Computed values

We ran ωB97M-V without VV10//ωB97X-D3(BJ) on gaseous MoCp2Cl (name: chlorobis(cyclopentadienyl)molybdenum) and found that its permanent electric dipole moment is 4.35 D.
We ran PBE0-D3(BJ) on gaseous Hf(NMe2)3(SMe) and found that its total dipole moment is 2.40 D, its energy of the highest occupied molecular orbital is -6.01 eV, its calculated E_LUMO − E_HOMO is 5.62 eV, its zero-point vibrational correction is 742.4 kJ/mol, its standard absolute molar entropy, 298 K is 617 J/(mol K) and its harmonic wavenumber of the strongest infrared band is 2972 cm⁻¹.